Simulation summary

formula	symmetry	functional	density of states within about 0.4 eV of the Fermi energy [states/eV per atom]	DOS spin polarization near E<sub>F</sub> [%]	maximum local spin moment [μ_B]
trigonal Pt<sub>4</sub>VSSe<sub>9</sub>	P3m1, #156	r2SCAN+rVV10	0.291	54.92	1.651